Calculated properties

Compound	Symmetry	Case	Functional	Remark	Vertical emission energy if radiative (electron capture at charge +1) [eV]	Vertical photoionization energy (electron release from charge 0) [eV]	Vertical emission energy if radiative (hole capture at charge 0) [eV]	Vertical photoionization energy (hole release from charge +1) [eV]
CuAu-I ordered InGaAs2	P-4m2	Re on Ga's site, net spin 1 μB at charge +1 and 0 μB at charge 0	DFT-HSE06	such energies were too low in their lab check	0.14	0.29	0.34	0.49